With r2SCAN molecular dynamics, we obtain for the recoil ejection of F from the surface of fluorinated monoclinic HfO2(-111), with 18.3 F per nm² (kick 50° from the outward normal at a random open azimuth to the F atom, which has 1 F-Hf bond to the surface and is outermost, 1.31 nm² cell at 0 K, one trajectory after a recoil of 11.14 eV) a greatest force pulling the F back of 3.62 eV/Å, a rise of the F at the greatest force of 0.34 Å, an angle of its flight from the normal (as the F comes clear) of 58 degrees, a kinetic energy of its lateral motion (as the F comes clear) of 3.17 eV, a kinetic energy of the slab (as the F comes clear) of 0.27 eV and a largest displacement in the slab (as the F comes clear) of 0.28 Å.